## Al₂GaNSb₂ (P3m1, trigonal)
PBE results
remark: doubtful: the cell isn't fully relaxed
mean atomic volume: 24 Å3/atom

## Ge₃N₈Si₃ (Imm2, orthorhombic), (001)-plane biaxial strain: +3%
LDA results
calculated bandgap energy: 1.7 eV

## La₂O₆PbTi (R3̄, rhombohedral)
MACE-MPA-0+D3(BJ) (machine-learned potential) results
bulk modulus: 108 GPa

## Ba3ZrSn2O9 (P-3m1)
SevenNet-l3i5 (machine-learned potential) results
mean atomic volume: 15 Å3/atom

## GaY4N5 (R3m)
PET-OMat-S (machine-learned potential) results
mean atomic volume: 17 Å3/atom

## H₂MgO₅Te (C2/c, monoclinic)
PBEsol results
density: 3.654 g cm⁻³
mean nearest-neighbour distance: 1.552 angstrom
unit-cell edge length a: 7.061 angstrom
lattice parameter b: 8.620 angstrom
c-axis length: 7.719 angstrom
lattice angle β of the conventional cell: 115.2 deg

## B1 CSi
PBE results
N(E) within ~0.2 eV of E_F: 0.139 states/eV per atom
avg. Fermi velocity v_F: 5.274 10⁵ m/s

## MgN₂Sn (P3m1, trigonal), constrained to the MgGeN₂ lattice
r2SCAN results
lowest zone-center optical phonon frequency (negative if imaginary): 94.70 cm^-1

## CoRh (P3̄m1, trigonal), -0.5% [112̄0] uniaxial strain
PBE results
unit-cell edge length a: 2.653 angstrom
c-axis length: 8.398 angstrom
density: 10.53 g cm⁻³
mean nearest-neighbour distance: 2.522 angstrom
shortest Rh nearest-neighbour distance: 2.587 angstrom
longest Rh–X distance (X = first-shell neighbor): 2.763 angstrom

## Li₆S₈SnW (P4̄2m, tetragonal)
HSE06 results
remark: doubtful: the step to a band edge, which was taken from another method's bands, may not hold here
calculated smallest valence-to-conduction band gap at the same k-point: 0.814 eV

## YScGa2N4 (P4/mmm)
r2SCAN results
calculated bandgap energy: 0.0 eV

## Cl₂KPPb₂ (P6̄m2, hexagonal), under 2 GPa pressure
PBEsol results
mean atomic volume: 27 Å3/atom

## GaN₅Sc₄ (C2/m, monoclinic), (100)-plane biaxial strain: -2%
PBE results
unit-cell edge length a: 10.48 angstrom
lattice parameter b: 3.103 angstrom
c-axis length: 7.583 angstrom
density: 4.861 g cm⁻³
mean nearest-neighbour distance: 2.182 angstrom
shortest Ga nearest-neighbour distance: 2.152 angstrom

## HfO₈Zr₃ (C2/m, monoclinic), under 8 GPa pressure
r2SCAN results
calculated smallest valence-to-conduction band gap at the same k-point: 4.294 eV

## GeO₈Si₃ (R3m, rhombohedral)
PBEsol results
mean atomic volume: 18 Å3/atom

## Bi2Te (P-3m1)
PBE+D3(BJ) results
mean atomic volume: 33 Å3/atom